Computed values

At the GGA-PBEsol level, MgTiGeO<sub>5</sub> in Amm2 (-1.2% isotropic strain within the (010) plane) shows a largest Mg–ligand distance in the first coordination shell of 2.236 angstrom and an out-of-plane strain normal to (010) of 1.135 %.
According to GGA-PBE, MgPb<sub>2</sub>S<sub>2</sub>Se in Immm (-3.6% isotropic strain within the (001) plane) has a largest Mg–ligand distance in the first coordination shell of 2.838 angstrom and an out-of-plane strain normal to (001) of 2.753 %.
At the r²SCAN level, Mg<sub>3</sub>FeSi<sub>2</sub>O<sub>8</sub> in Pmc2<sub>1</sub> ([010] axis strained uniaxially by +0.75%) shows a largest Mg–ligand distance in the first coordination shell of 2.207 angstrom and a ⟨ε<sub>⊥</sub>⟩ of -0.198 %.
At the GGA-PBE level, MgZnGeO<sub>4</sub> in I2<sub>1</sub>2<sub>1</sub>2<sub>1</sub> shows a largest Mg–ligand distance in the first coordination shell of 1.986 angstrom.
According to GGA-PBE, MgZn<sub>2</sub>O<sub>3</sub> in Cm (+1% isotropic strain within the (001) plane) has a largest Mg–ligand distance in the first coordination shell of 2.007 angstrom and an out-of-plane strain normal to (001) of -0.990 %.
According to GGA-PBEsol, forsterite (Mg<sub>2</sub>SiO<sub>4</sub>) in Pnma ([100] axis strained uniaxially by -3%) has a largest Mg–ligand distance in the first coordination shell of 2.202 angstrom and a ⟨ε<sub>⊥</sub>⟩ of 0.671 %.
According to GGA-PBEsol, MgSiO<sub>3</sub> in C2/m (+3% isotropic strain within the (001) plane) has a largest Mg–ligand distance in the first coordination shell of 2.367 angstrom and an out-of-plane strain normal to (001) of -1.007 %.
At the GGA-PBEsol level, MgCd<sub>2</sub>SeTe<sub>2</sub> in Cm ([010] axis strained uniaxially by -1.5%) shows a largest Mg–ligand distance in the first coordination shell of 2.792 angstrom and a ⟨ε<sub>⊥</sub>⟩ of 0.518 %.
At the GGA-PBEsol level, Mg2GeO2S2 in Cm (+2.4% biaxial strain in the (001) plane) shows a largest Mg–ligand distance in the first coordination shell of 2.596 angstrom and an out-of-plane strain normal to (001) of -0.813 %.
According to r²SCAN, MgCdHg<sub>3</sub>ZnTe<sub>6</sub> in P1 has a largest Mg–ligand distance in the first coordination shell of 2.804 angstrom.
At the GGA-PBEsol level, ordered Mg<sub>0.5</sub>Cd<sub>0.5</sub>S<sub>0.5</sub>Se<sub>0.5</sub> in Pmm2 ([010] axis strained uniaxially by +0.5%) shows a largest Mg–ligand distance in the first coordination shell of 2.561 angstrom and a ⟨ε<sub>⊥</sub>⟩ of -0.186 %.
According to GGA-PBE, thortveitite-type Mg<sub>2</sub>As<sub>2</sub>O<sub>7</sub> in C2/m (+2% isotropic strain within the (001) plane) has a largest Mg–ligand distance in the first coordination shell of 2.272 angstrom and an out-of-plane strain normal to (001) of -1.712 %.
According to GGA-PBE, ordered Mg<sub>0.2</sub>Zn<sub>0.8</sub>Se<sub>0.2</sub>Te<sub>0.8</sub> in Imm2 ([001] axis strained uniaxially by +1.2%) has a largest Mg–ligand distance in the first coordination shell of 2.791 angstrom and a ⟨ε<sub>⊥</sub>⟩ of -0.422 %.
At the r²SCAN level, MgZnSiO<sub>4</sub> in Imma ([010] axis strained uniaxially by -2.4%) shows a largest Mg–ligand distance in the first coordination shell of 2.077 angstrom and a ⟨ε<sub>⊥</sub>⟩ of 0.694 %.
At the GGA-PBEsol level, Mg<sub>3</sub>SeTe<sub>2</sub> in Imm2 shows a largest Mg–ligand distance in the first coordination shell of 2.789 angstrom.
At the GGA-PBE level, orthorhombic MgSiN2 in Pna21 (+1.6% biaxial strain in the (001) plane) shows a largest Mg–ligand distance in the first coordination shell of 2.159 angstrom and an out-of-plane strain normal to (001) of -0.907 %.
At the GGA-PBEsol level, Mg3CdN2I2 in Cmm2 (+1.6% uniaxial strain along [010]) shows a largest Mg–ligand distance in the first coordination shell of 2.054 angstrom and a ⟨ε<sub>⊥</sub>⟩ of -0.408 %.
According to GGA-PBEsol, MgZn<sub>5</sub>O<sub>6</sub> in C222 ([001] axis strained uniaxially by -3%) has a largest Mg–ligand distance in the first coordination shell of 1.964 angstrom and a ⟨ε<sub>⊥</sub>⟩ of 1.317 %.
According to GGA-PBE, ordered Mg<sub>0.25</sub>Cd<sub>0.25</sub>Zn<sub>0.5</sub>O in Pm ([010] axis strained uniaxially by +3.6%) has a largest Mg–ligand distance in the first coordination shell of 2.038 angstrom and a ⟨ε<sub>⊥</sub>⟩ of -1.266 %.
According to GGA-PBEsol, ordered Mg<sub>0.5</sub>Zn<sub>0.5</sub>O in C2/m (+1.5% isotropic strain within the (001) plane) has a largest Mg–ligand distance in the first coordination shell of 2.142 angstrom and an out-of-plane strain normal to (001) of -1.147 %.
According to GGA-PBE, clinopyroxene MgGeO<sub>3</sub> (P = 6 GPa) has a largest Mg–ligand distance in the first coordination shell of 2.151 angstrom and a volume change of -4.726 %.
At the r²SCAN level, ordered Mg<sub>0.4</sub>Zn<sub>0.6</sub>O in Cm (-0.5% isotropic strain within the (001) plane) shows a largest Mg–ligand distance in the first coordination shell of 1.965 angstrom and an out-of-plane strain normal to (001) of 0.646 %.
At the GGA-PBEsol level, MgAl in P2/m ([001] axis strained uniaxially by -0.5%) shows a largest Mg–ligand distance in the first coordination shell of 3.513 angstrom and a ⟨ε<sub>⊥</sub>⟩ of 0.163 %.